Compound & Symmetry & Functional & Result \\
\hline
NdPdAs & P6$_3$/mmc & r²SCAN & unscreened free-electron (Drude) plasma energy 2.00 eV; smallest principal Drude plasma energy ħω_p 1.27 eV; lowest volume plasmon energy E$_p$ 13.67 eV; total solar absorptance of an opaque surface 53 %; visible light transmission (VLT) through a 10 nm film 28 %; hyperbolic bandwidth 0.00 eV \\
ordered Ba$_{0.5}$Ca$_{0.5}$Ag$_2$ & P6/mmm & r²SCAN & volume-normalised absorption cross-section of a small spherical particle in water over 400–700 nm 34 μm²/μm³; volume-normalised absorption cross-section of a small spherical particle in water over 700–1350 nm 7.0 μm²/μm³ \\
Sb$_5$O$_7$F & C2/m & r2SCAN+rVV10 & per-atom electron population of the occupied Sb(5s) states 1.6; centroid of the occupied Sb 5s PDOS (E$_{VBM}$ = 0) -6.18 eV; per-atom electron population of the occupied Sb(5p) states 1.5; centroid of the occupied Sb 5p PDOS (E$_{VBM}$ = 0) -3.54 eV; per-atom electron population of the occupied O(2p) states 5.0; centroid of the occupied O 2p PDOS (E$_{VBM}$ = 0) -3.31 eV \\
Ba$_3$FeF$_9$ & Pnma & r2SCAN+U & electron effective mass along b 30 m₀ \\